{"formula": "Cu2InAlO4", "sg": "P2/m, monoclinic", "xc": "GGA-PBE", "lattice constant a [Å]": 5.475, "lattice constant b [Å]": 3.103, "lattice constant c [Å]": 6.043, "density [g/cm³]": 5.664, "mean distance to the nearest neighbour [Å]": 1.910, "β of the conventional cell [°]": 108.1}